{"formula": "monoclinic Ti2ZrHfO8", "sg": "Pm", "case": "under uniaxial strain of -2% in the [001] direction", "xc": "PBEsol", "volume [Å³ per atom]": 18.6}